Task: estimate the HSE result for Ba2CuMoO6 (space group No. 36) (temperature: 300).
Answer: share of the heat-carrying phonons' scattering that is by four-phonon collisions at 300 K by the Boltzmann equation in HSE06 8.0 % and free path beyond which half of the heat is carried at 300 K by the Boltzmann equation in HSE06 11.9 nm

Task: estimate the HSE result for VOF (space group I4/m) (temperature: 300).
Answer: share of the heat-carrying phonons' scattering that is by four-phonon collisions at 300 K by the Boltzmann equation in HSE06 5.5 % and free path beyond which half of the heat is carried at 300 K by the Boltzmann equation in HSE06 27.2 nm